{"formula": "W₃P₂N", "sg": "R32", "xc": "PET-OMAD-S (machine-learned potential)", "V/N [Å^3/atom]": 12.9}
{"formula": "CaSnN₂", "sg": "I4̄2d", "xc": "HSE", "V/N [Å^3/atom]": 15.8}
{"formula": "ordered Co₃Si₀.₅Ge₀.₅", "sg": "Fm3̄m", "xc": "BLYP", "magnetic moment per atom [Bohr magnetons per atom]": 0.76}
{"formula": "Al4SbAs3", "sg": "P-43m", "xc": "PET-OMat-S+D3(BJ) (machine-learned potential)", "formation energy per atom [eV per atom]": -0.30}